## CrRh (No. 51), applied [010]–[001] shear of +1.8%
DFT-PBEsol results
density of states N(E) averaged over approximately EF ± 0.2 eV: 1.000 states/eV per atom
average Fermi velocity: 3.495 10⁵ m/s
E_strained − E_unstrained: 1.583 meV atom⁻¹
shear stress: 2.239 GPa

## Gd3HfO (P-4m2)
MACE-MPA-0 (machine-learned potential) results
average volume per atom: 23.1 Å3/atom

## Pt₇Pb (No. 225), biaxial ε∥ = +2%, (110) plane
DFT-PBEsol results
remark: doubtful: the average over energy may be far from the value at the Fermi level itself, and can even change the other way
density of states N(E) averaged over approximately EF ± 0.2 eV: 1.149 states/eV per atom

## MnWSe₄ (No. 13)
PBEsol+DMFT results
calculated band-gap energy: 0.00 eV

## Li₈SnGeO₈ (No. 38)
DD-RSH-CAM results
calculated band-gap energy: 7.23 eV

## MnFe₈Pt₃ (No. 10)
DFT-r2SCAN results
remark: not the ground state; doubtful: it relaxed to a cell whose proportions differ from the given one's by over 8%
formation energy per atom: -0.19 eV/atom

## Cd2Zn2SeTe3 (Amm2)
Stillinger-Weber (force field) results
transverse sound velocity vt of the polycrystalline aggregate: 2.000 km s⁻¹
Debye temperature from elastic constants: 215.5 K

## Ni3AuCu2Sn2 (Amm2), +2% uniaxial strain along [001]
DFT-r2SCAN results
average volume per atom: 14.2 Å3/atom

## CrO₂ (No. 160), in the MoO₂ lattice
rev-vdW-DF2 results
calculated band-gap energy: 0.00 eV

## In2Sc3BN6 (Pm)
DFT-r2SCAN results
remark: doubtful
electron band mass: 0.53 m₀

## KLuTe₂ (No. 166)
DFT-r2SCAN results
single-crystal elastic constant C13: 18.12 GPa
single-crystal elastic constant C33: 50.89 GPa
single-crystal elastic constant C44: 21.17 GPa
Poisson's ratio (Voigt–Reuss–Hill average): 0.233
aggregate compressional wave velocity VP: 3.231 km s⁻¹
transverse sound velocity vt of the polycrystalline aggregate: 1.907 km s⁻¹

## cubic perovskite LaInO₃
DFT-HSE06 results
calculated band-gap energy: 3.25 eV

## Y₃Zn₄Al₂ (No. 12)
PET-OMat-S (machine-learned potential) results
lowest zone-center optical phonon frequency (negative if imaginary): 46.09 cm⁻¹

## BaAg₂AlTe₄ (No. 121)
vdW-DF-cx results
density of states N(E) averaged over approximately EF ± 0.2 eV: 0.404 states/eV per atom

## Ga₂AlPSe₃ (No. 8)
DFT-PBEsol results
calculated band-gap energy: 0.61 eV

## CdCrRh₂ (No. 123)
DFT-PBEsol results
Debye temperature from elastic constants: 407.3 K

## W₂Ir₃Co₃ (No. 6)
PET-OMat-S (machine-learned potential) results
lowest zone-center optical phonon frequency (negative if imaginary): 87.83 cm⁻¹

## Ta2S5 (C2/c)
MACE-MPA-0 (machine-learned potential) results
remark: without LO-TO splitting
top zone-centre optical mode: 431 cm⁻¹

## Cr₄Ga (No. 87)
DFT-PBEsol results
single-crystal elastic constant C33: 412.1 GPa
single-crystal elastic constant C44: 135.2 GPa
Poisson's ratio (Voigt–Reuss–Hill average): 0.281
aggregate compressional wave velocity VP: 7.186 km s⁻¹
transverse sound velocity vt of the polycrystalline aggregate: 3.962 km s⁻¹
Debye temperature from elastic constants: 580.3 K

## Ta₈Pb (No. 139)
DFT-PBEsol results
calculated band-gap energy: 0.00 eV

## PtPdGeSi (No. 99)
M06-SX results
density of states N(E) averaged over approximately EF ± 0.2 eV: 0.124 states/eV per atom

## XeF₂ (No. 139), uniaxial [001] strain of +1.5%
rVV10 results
average volume per atom: 20.7 Å3/atom

## Zr₂Pd₂InP (No. 122), biaxial ε∥ = +2.25%, (100) plane
DFT-PBEsol results
strong-absorption onset (α = 10 μm⁻¹): 1.162 eV
R(589 nm): 52.24 %
real part of the complex refractive index at 589 nm: 4.642
extinction coefficient κ (λ = 589 nm): 2.654
real part of the complex refractive index at 193 nm: 1.746
extinction coefficient κ (λ = 193 nm): 2.709

## SrGa₂ (No. 191), uniaxial [1-100] strain of +1.5%
DFT-PBEsol results
lowest zone-center optical phonon frequency (negative if imaginary): 75.16 cm⁻¹